{"formula": "CoSi2", "sg": "Fm-3m", "case": "randomly distributed O interstitials, 2.9 defects per 100 lattice sites", "xc": "DFT-PBEsol", "typical distance from O to the nearest O [Å]": 4.81, "typical distance from O to the nearest Co [Å]": 1.98, "typical distance from O to the nearest Si [Å]": 1.68, "typical distance from Co to the nearest Co [Å]": 3.73, "typical distance from Co to the nearest Si [Å]": 2.27, "typical distance from Si to the nearest Si [Å]": 2.63}
{"formula": "ZrSi2", "sg": "Cmcm", "case": "randomly distributed O interstitials, 2.9 defects per 100 lattice sites", "xc": "DFT-PBEsol", "typical distance from O to the nearest O [Å]": 4.71, "typical distance from O to the nearest Zr [Å]": 2.12, "typical distance from O to the nearest Si [Å]": 1.65, "typical distance from Zr to the nearest Zr [Å]": 3.59, "typical distance from Zr to the nearest Si [Å]": 2.69, "typical distance from Si to the nearest Si [Å]": 2.43}
{"formula": "NiAl", "sg": "Pm-3m", "case": "randomly distributed O interstitials, 6.1 defects per 100 lattice sites", "xc": "DFT-PBEsol", "remark": "not fully relaxed", "typical distance from O to the nearest O [Å]": 3.02, "typical distance from O to the nearest Al [Å]": 1.80, "typical distance from O to the nearest Ni [Å]": 1.94, "typical distance from Al to the nearest Al [Å]": 2.80, "typical distance from Al to the nearest Ni [Å]": 2.40, "typical distance from Ni to the nearest Ni [Å]": 2.72}
{"formula": "TiSi2", "sg": "Cmcm", "case": "randomly distributed O interstitials, 12.1 defects per 100 lattice sites", "xc": "DFT-PBEsol", "remark": "a cell changed shape, which a film might not allow", "typical distance from O to the nearest O [Å]": 3.30, "typical distance from O to the nearest Ti [Å]": 2.05, "typical distance from O to the nearest Si [Å]": 1.69, "typical distance from Ti to the nearest Ti [Å]": 3.30, "typical distance from Ti to the nearest Si [Å]": 2.51, "typical distance from Si to the nearest Si [Å]": 2.51}
{"formula": "MoSi2", "sg": "I4/mmm", "case": "randomly distributed O interstitials, 3.2 defects per 100 lattice sites", "xc": "DFT-PBEsol", "typical distance from O to the nearest O [Å]": 5.06, "typical distance from O to the nearest Mo [Å]": 2.05, "typical distance from O to the nearest Si [Å]": 1.80, "typical distance from Mo to the nearest Mo [Å]": 3.17, "typical distance from Mo to the nearest Si [Å]": 2.53, "typical distance from Si to the nearest Si [Å]": 2.58}
{"formula": "Al3Zr", "sg": "I4/mmm", "case": "randomly distributed O interstitials, tetragonal D0_23, ratio of defects to lattice sites 5.8:100", "xc": "DFT-PBEsol", "typical distance from O to the nearest O [Å]": 3.31, "typical distance from O to the nearest Zr [Å]": 2.18, "typical distance from O to the nearest Al [Å]": 1.83, "typical distance from Zr to the nearest Zr [Å]": 3.96, "typical distance from Zr to the nearest Al [Å]": 2.81, "typical distance from Al to the nearest Al [Å]": 2.84}
{"formula": "TiAl", "sg": "P4/mmm", "case": "randomly distributed O interstitials, 11.8 defects per 100 lattice sites", "xc": "DFT-PBEsol", "typical distance from O to the nearest O [Å]": 2.96, "typical distance from O to the nearest Al [Å]": 1.84, "typical distance from O to the nearest Ti [Å]": 2.05, "typical distance from Al to the nearest Al [Å]": 2.78, "typical distance from Al to the nearest Ti [Å]": 2.79, "typical distance from Ti to the nearest Ti [Å]": 2.78}
{"formula": "Cu", "sg": "Fm-3m", "case": "randomly placed interstitial O atoms, 5.8 per 100 lattice sites", "xc": "DFT-PBEsol", "typical distance from O to the nearest O [Å]": 3.24, "typical distance from O to the nearest Cu [Å]": 1.96, "typical distance from Cu to the nearest Cu [Å]": 2.46}
{"formula": "RuSi", "sg": "Pm-3m", "case": "randomly placed interstitial O atoms, 2.8 per 100 lattice sites", "xc": "DFT-PBEsol", "typical distance from O to the nearest O [Å]": 4.50, "typical distance from O to the nearest Ru [Å]": 2.03, "typical distance from O to the nearest Si [Å]": 1.77, "typical distance from Ru to the nearest Ru [Å]": 2.88, "typical distance from Ru to the nearest Si [Å]": 2.46, "typical distance from Si to the nearest Si [Å]": 2.87}
{"formula": "Al3Sc", "sg": "Pm-3m", "case": "randomly distributed O interstitials, 12.0 defects per 100 lattice sites", "xc": "DFT-PBEsol", "typical distance from O to the nearest O [Å]": 2.94, "typical distance from O to the nearest Sc [Å]": 2.12, "typical distance from O to the nearest Al [Å]": 1.83, "typical distance from Sc to the nearest Sc [Å]": 4.03, "typical distance from Sc to the nearest Al [Å]": 2.85, "typical distance from Al to the nearest Al [Å]": 2.84}
{"formula": "Al3Ti", "sg": "I4/mmm", "case": "randomly distributed O interstitials, D0₂₂ structure, 6.2 defects per 100 lattice sites", "xc": "DFT-PBEsol", "typical distance from O to the nearest O [Å]": 3.01, "typical distance from O to the nearest Ti [Å]": 2.10, "typical distance from O to the nearest Al [Å]": 1.82, "typical distance from Ti to the nearest Ti [Å]": 3.78, "typical distance from Ti to the nearest Al [Å]": 2.68, "typical distance from Al to the nearest Al [Å]": 2.70}